Calculated properties

compound; symmetry; case; method; remark; result
TiN (100), bare; -; reaction Ru(dmbd)(CO)3 → Ru(dmbd)(CO)2* + CO* (Ru(dmbd)(CO)3 = tricarbonyl(2,3-dimethylbutadiene)ruthenium), 1.16 nm² cell; optB88-vdW//r2SCAN+rVV10; not checked against measurements; annealed-surface reaction energy, separated reactants to adsorbed products -1.31 eV
transformation of surface-bound Mo(NH2)Br2 into surface-bound Mo(HBr)(NH)Br on the Mo/N-terminated (001) facet of β-phase Mo2N; -; -; harmonic transition-state theory on rev-vdW-DF2; "this method missed its lab check on barriers; only an estimate, as no saddle converged"; "log10 of the forward rate coefficient in s⁻¹ at 200 °C -7.4; log10 of the forward rate coefficient in s⁻¹ at 300 °C -3.7; log10 of the forward rate coefficient in s⁻¹ at 400 °C -1.1"
wurtzite GaN; P63mc; K on Ga's site, in its lowest form at each charge; HSE; "the spin is unsure; not checked against measurements"; "defect relaxation volume for q = 0 15.3 Å^3; slope of the defect formation energy versus biaxial strain in the (001) plane (tensile positive) for charge state 0 -302 meV/%; strain sensitivity of the defect formation energy under [100] uniaxial tensile stress, signed minimum over orientations (q = 0) -108 meV/%; dE_f/dε for uniaxial stress ∥ [100] (ε > 0 in tension, q = 0, max. over orientations) -100 meV/%"
the aqueous oxidation of the Si-H bond of SiH(SiH3)2-H (a cluster model of silicon) by H2O2; -; 3 further explicit waters, etchant at 1 mol/L, an alternative to the lowest path found, one-step oxidation; DLPNO-CCSD(T)/CBS//B3LYP-D4 plus ωB97M-V/SMD solvation; "this method missed its lab check; a closed shell was kept, though an open one is lower"; maximum Gibbs energy rise from the reactants or any minimum to a later transition state at 25 °C 151.5 kJ mol⁻¹